First-principles data

We ran transition-state theory on r²SCAN+rVV10 on the reaction [C5H7O2]* + Ru(dmpd)2 → dmpd* + [C5H7O2]Ru(dmpd) (Ru(dmpd)2 = bis(2,4-dimethylpentadienyl)ruthenium) at a full inhibitor layer of acetylacetone (enol) (bound by Hacac + NH2* → C5H7O2* + NH3; 3.4 per nm²), less one molecule per cell, on amorphous Si<sub>3</sub>N<sub>4</sub> surface with 4.3 NH<sub>2</sub> nm⁻² and 4.3 NH nm⁻² (lateral cell area 1.16 nm², under 10 Pa of gas) (remark: not checked against measurements; from a constrained structure, not a true saddle; its edge-sharing tetrahedra may be unusually reactive; one patch of a glass that a learned potential made; the final products' energy is unknown; the slab has a lower form; with estimated vibrations) and found that its base-10 logarithm of the per-site net rate in s⁻¹ at 150 °C, assuming no competing reactions is -77.8, its base-10 logarithm of the per-site net rate in s⁻¹ at 250 °C, assuming no competing reactions is -63.4 and its base-10 logarithm of the per-site net rate in s⁻¹ at 350 °C, assuming no competing reactions is -53.5.
When the reaction [C5H13O2Si]* + Mo(cht)(CO)3 → [C5H13O2Si]Mo(cht)(CO)2* + CO (Mo(cht)(CO)3 = tricarbonyl(cycloheptatriene)molybdenum) at a full inhibitor layer of trimethoxy(propyl)silane (bound by Si(nPr)(OMe)3 + H* → SiC5H13O2* + CH4O; 2.8 per nm²), less one molecule per cell, on amorphous SiO<sub>2</sub> with 4.1×10¹⁴ OH/cm² (lateral cell area 1.45 nm², under 10 Pa of gas) is calculated with transition-state theory on ωB97M-V//r²SCAN+rVV10 (remark: not checked against measurements; from a constrained structure, not a true saddle; one patch of a glass that a learned potential made; the constraint may raise the top; the slab has a lower form; with estimated vibrations), the base-10 logarithm of the per-site net rate in s⁻¹ at 150 °C, assuming no competing reactions is -13.2, the base-10 logarithm of the per-site net rate in s⁻¹ at 250 °C, assuming no competing reactions is -11.0 and the base-10 logarithm of the per-site net rate in s⁻¹ at 350 °C, assuming no competing reactions is -9.4.
We ran transition-state theory on rev-vdW-DF2//r²SCAN+rVV10 on the reaction SiH(NMe2)3 → Si(NMe2)3* + H* (SiH(NMe2)3 = tris(dimethylamino)silane) at a full inhibitor layer of aniline (bound by aniline → C6H6N* + ½ H2; 1.9 per nm²), less one molecule per cell, on clean (0001) facet of Ru (lateral cell area 1.57 nm², under 10 Pa of gas) (remark: not checked against measurements; an upper limit; with estimated vibrations) and found that its base-10 logarithm of the per-site net rate in s⁻¹ at 150 °C, assuming no competing reactions is 4.3, its base-10 logarithm of the per-site net rate in s⁻¹ at 250 °C, assuming no competing reactions is 4.3 and its base-10 logarithm of the per-site net rate in s⁻¹ at 350 °C, assuming no competing reactions is 4.2.
When the reaction O-H* + AlMe2(OiPr) → O-AlMe2* + iPrOH (AlMe2(OiPr) = isopropoxodimethylaluminium) at a full inhibitor layer of acetylacetone (enol) (bound by Hacac + OH* → C5H7O2* + H2O; 3.6 per nm²) on amorphous Al<sub>2</sub>O<sub>3</sub> with 7.2×10¹⁴ OH/cm² (lateral cell area 1.11 nm², under 10 Pa of gas) is calculated with transition-state theory on rev-vdW-DF2//r²SCAN+rVV10 (remark: not checked against measurements; one patch of a glass that a learned potential made; the slab has a lower form; with estimated vibrations), the base-10 logarithm of the per-site net rate in s⁻¹ at 150 °C, assuming no competing reactions is -13.4, the base-10 logarithm of the per-site net rate in s⁻¹ at 250 °C, assuming no competing reactions is -11.2 and the base-10 logarithm of the per-site net rate in s⁻¹ at 350 °C, assuming no competing reactions is -9.8.
We ran transition-state theory on optB88-vdW//r²SCAN+rVV10 on the reaction AlMe2(OiPr) → AlMe(OiPr)* + Me* (AlMe2(OiPr) = isopropoxodimethylaluminium) at a full inhibitor layer of butanethiol (bound by BuSH → C4H9S* + ½ H2; 6.1 per nm²), less one molecule per cell, on clean (111) facet of Cu (lateral cell area 1.48 nm², under 10 Pa of gas) (remark: not checked against measurements; the product can fall back, so it assumes a further step that takes 1 s; with estimated vibrations) and found that its base-10 logarithm of the per-site net rate in s⁻¹ at 150 °C, assuming no competing reactions is -9.9, its base-10 logarithm of the per-site net rate in s⁻¹ at 250 °C, assuming no competing reactions is -10.8 and its base-10 logarithm of the per-site net rate in s⁻¹ at 350 °C, assuming no competing reactions is -11.4.
When the reaction MoO2Cl2 → MoO2Cl* + Cl* at a full inhibitor layer of (dimethylamino)trimethylsilane (bound by SiMe3(NMe2) + H* → SiC3H9* + C2H7N; 2.5 per nm²) on amorphous HfO<sub>2</sub> with 6.7×10¹⁴ OH/cm² (lateral cell area 1.19 nm², under 10 Pa of gas) is calculated with transition-state theory on optB88-vdW//r²SCAN+rVV10 (remark: not checked against measurements; in the adsorbed product the ligand only bridges to the surface; one patch of a glass that a learned potential made; the product can fall back, so it assumes a further step that takes 1 s; with estimated vibrations), the base-10 logarithm of the per-site net rate in s⁻¹ at 250 °C, assuming no competing reactions is -10.5, the base-10 logarithm of the per-site net rate in s⁻¹ at 400 °C, assuming no competing reactions is -11.2 and the base-10 logarithm of the per-site net rate in s⁻¹ at 550 °C, assuming no competing reactions is -11.6.